DFT results

Formula  System  Theory  Remark  Result
Si self-diffusion along the Σ5 (001) twist grain boundary in diamond-cubic Si  charge 0  r²SCAN  not checked against measurements; not relaxed in its magnetic state  change in diffusion activation energy from bulk to boundary (direction of lowest activation energy) -0.86 eV
c-BN:Ge (F-43m) with Ge_N on 1.56% of N sites, 1.3×10²¹ cm⁻³  ordered neutral dopants, r2SCAN lattice parameters of the pristine host, site symmetry 3m, spin-orbit coupling neglected  LAK on r²SCAN geometries  not checked against measurements; another form is close in energy, and other methods may prefer it  hole–dopant scattering potential (rms matrix element × cell volume) for states 0.75 Å⁻¹ apart and 0.30 eV from the band edge 15 eV Å³
GaN  N(i)–Fe(Ga) complex, defect charge 0, total spin 2, approximate point group Cs  HSE  -  net unpaired spin on all iron atoms combined 3.55 electrons; net unpaired spin on all gallium atoms combined 0.06 electrons; net unpaired spin on all nitrogen atoms combined 0.39 electrons
In-Ga-Zn oxide (amorphous, 1:4:1 metal atomic ratio)  Ga atom (bonded to 4 O; 3.84 Å from the defect) at interstitial H (charge -1; as H on metal; nearest metals Ga at 1.8 Å, In at 1.9 Å, Ga at 2.8 Å, Ga at 3.0 Å and Zn at 3.2 Å)  r²SCAN  not checked against measurements; a learned potential made the glass; usually not the lowest form at this charge; without the cell's charged background, about 0.2 eV higher per unit of positive charge; with the core hole its sign may differ  initial-state chemical shift of the Ga 1s binding energy from its mean in the defect-free film -0.72 eV; initial-state gallium 1s core-electron binding energy minus that of the same atom without the defect -0.27 eV